Calculations on Sr$_4$Cr$_3$O$_9$ in C2, #5 with r2SCAN+U yield a formation energy of -2.76 eV atom⁻¹.